1. amorphous InGaZnO4 with a low mass density of 5.24 g cm⁻³, O atom (bonded to 2 In, 1 Ga and 1 Zn; to 1 In, 1 Ga and 1 Zn without the defect; 3.39 Å from the defect) at interstitial H (charge -1; as a hydroxyl; nearest metals Zn at 2.4 Å, Zn at 2.4 Å, Ga at 2.6 Å, In at 2.9 Å and In at 3.5 Å): LAK on r2SCAN geometries (remark: such values missed their lab check; a learned potential made the glass; it may ionize in a larger cell; metals trap two of the electrons, and in HSE06 such forms are almost never as stable as charge +1; the sign means little, as η is near 1) ¹⁷O NMR quadrupolar coupling parameter C_Q -2.28 MHz
2. α-cristobalite SiO2(101) with a single-silanol density of 4.9 nm⁻², band of the Si-O stretch of OH bonded to Si (mixed with the motion of the slab's own bonds; the lower in wavenumber of 2 such; one mode per cell) at the reacting site after the step O-H* + Mo(NtBu)2(NMe2)2 → O-Mo(NtBu)2(NMe2)* + HNMe2, 1.6 nm² cell: r2SCAN+rVV10 (remark: not checked against measurements; the product may have lower forms) integrated IR absorption intensity per cell, polarised along the surface normal 32 km/mol